Calculated properties

- the aqueous reaction H2O2 + Si(OSiH3)3(NHSiH3) → SiH3(NH2) + Si(OOH)(OSiH3)3, undissociated molecules at 1 mol/L in pure water, no explicit solvent: DLPNO-CCSD(T)/CBS//B3LYP-D4 plus ωB97M-V/SMD solvation (remark: checked against only a few measurements) ΔG_rxn at 25 °C -11.1 kJ/mol
- Nb_2/ML-WS₂ (ML = monolayer), lowest form found, unreacted with the surface: HSE06+D3(BJ)//r2SCAN+rVV10 (remark: the same calculation in r2SCAN+rVV10 missed its lab check; the intact adatom is only metastable) energy gain per atom on clustering of isolated adatoms (positive if clustering is favorable) 1.01 eV, dissociation energy for loss of one atom as an isolated adatom 2.01 eV
- antipolar orthorhombic (Pbca) ZrO2 with La on 6.25% of the cation sites and Nb on 6.25% of the cation sites, clamped to the polar phase's (001) plane at 0% biaxial strain, in its own lowest orientation, one quasi-random Zr28La2Nb2O64 cell: HSE06 on r2SCAN+rVV10 geometries (remark: not checked against measurements) energy referenced to the polar Pca21 film -2.6 meV per formula unit
- clean W(110) surface, band of the symmetric W-O stretch of O bonded to Mo and three W (one mode per cell) at the reacting site after the step MoO2Cl* → MoO2* + Cl* (earlier: MoO2Cl2 dissociates at its bond to Cl), 1.1 nm² cell: r2SCAN+rVV10 (remark: such values missed their lab check in r2SCAN+rVV10; other bonds also changed, which the equation doesn't show; the product may have lower forms) band position (harmonic approximation) 476 cm^-1